With revTPSS, we obtain for WSe3 (space group P4/nmm) (remark: doubtful: it includes the strain energy of another functional's geometry) a relative energy E$_{rel}$ (reference: P4/ncc structure) of 257.3 meV per atom.

With PBEsol, we obtain for cubic tungsten(VI) oxide (remark: doubtful: it includes the strain energy of another functional's geometry) a relative energy E$_{rel}$ (reference: P4/ncc structure) of 13.55 meV per atom.

Calculations on tungsten trisulfide (WS$_3$) (space group P6/mmm) with LDA (remark: doubtful: it includes the strain energy of another functional's geometry) yield a relative energy E$_{rel}$ (reference: P4/ncc structure) of 284.8 meV per atom.